Cmcm CrB(111) on Pmc21 AlGaN2(010) [wurtzite (10-10)]
functional: r2SCAN+rVV10
shortest distance across: 1.58 Å
interface dipole: 0.846 eV

cubic Pt(100)/orthorhombic CaTiO3(010)
functional: r2SCAN+rVV10
shortest distance across: 2.05 Å
interface dipole: 0.978 eV